Simulation summary

compound	case	method	remark	linear pressure coefficient of ε(+2/+1) − E_VBM [meV/GPa]	rate of change with pressure of EC − ET for the (+2/+1) level [meV/GPa]
α-quartz silica	silicon interstitial (Si_i), ground-state configuration in each charge state	DFT-HSE06	a doubtful state; depends on the cell's size; not checked against measurements	93	12